{"formula": "Na3UNp2S6", "sg": "C2/m", "xc": "DFT-r2SCAN", "energy offset ΔE to the next same-spin valence band [eV]": 0.00}
{"formula": "KCrP2Se5S2", "sg": "C2", "xc": "r²SCAN+rVV10", "energy offset ΔE to the next same-spin valence band [eV]": 0.06}
{"formula": "LiTlTcCl6", "sg": "P-31c", "xc": "r²SCAN+rVV10", "energy offset ΔE to the next same-spin valence band [eV]": 0.00}
{"formula": "Rb2ReCl4F2", "sg": "No. 12", "xc": "r²SCAN+rVV10", "energy offset ΔE to the next same-spin valence band [eV]": 0.01}
{"formula": "cesium magnesium neptunium selenide Cs2MgNp2Se6", "sg": "No. 12", "xc": "r²SCAN+rVV10", "energy offset ΔE to the next same-spin valence band [eV]": 0.00}
{"formula": "sodium magnesium plutonium chloride NaMgPuCl6", "sg": "No. 163", "xc": "r²SCAN+rVV10", "energy offset ΔE to the next same-spin valence band [eV]": 0.00, "energy separation between the spin-up and spin-down valence-band maxima [eV]": 2.30}
{"formula": "CoCN2", "sg": "No. 194", "xc": "DFT-r2SCAN", "energy offset ΔE to the next same-spin valence band [eV]": 0.33}
{"formula": "potassium lead neptunium oxide K4PbNp3O12", "sg": "No. 229", "xc": "DFT-r2SCAN", "energy offset ΔE to the next same-spin valence band [eV]": 0.00}
{"formula": "perovskite KCuF3", "sg": "No. 140", "xc": "DFT-r2SCAN", "energy offset ΔE to the next same-spin valence band [eV]": 0.00}
{"formula": "Tl2NpBr2Cl4", "sg": "No. 12", "xc": "r²SCAN+rVV10", "energy offset ΔE to the next same-spin valence band [eV]": 0.01}
{"formula": "strontium ruthenium oxide Sr5Ru4O15", "sg": "No. 165", "xc": "DFT-r2SCAN", "energy offset ΔE to the next same-spin valence band [eV]": 0.00}
{"formula": "thallium gadolinium selenide TlGdSe2", "sg": "No. 166", "xc": "r²SCAN+rVV10", "energy offset ΔE to the next same-spin valence band [eV]": 0.96}
{"formula": "C26H24Br2CoN4O8", "sg": "P-1", "xc": "r²SCAN+rVV10", "energy offset ΔE to the next same-spin valence band [eV]": 0.04, "energy separation between the spin-up and spin-down valence-band maxima [eV]": 0.21}
{"formula": "Rb2UOCl5", "sg": "No. 107", "xc": "r²SCAN+U", "energy offset ΔE to the next same-spin valence band [eV]": 1.12, "energy separation between the spin-up and spin-down valence-band maxima [eV]": 1.06}
{"formula": "Mn7V5O16", "sg": "P21/c", "xc": "r²SCAN+U", "energy offset ΔE to the next same-spin valence band [eV]": 0.00}
{"formula": "CoSb(PO4)2", "sg": "No. 2", "xc": "r²SCAN+U", "energy offset ΔE to the next same-spin valence band [eV]": 0.13}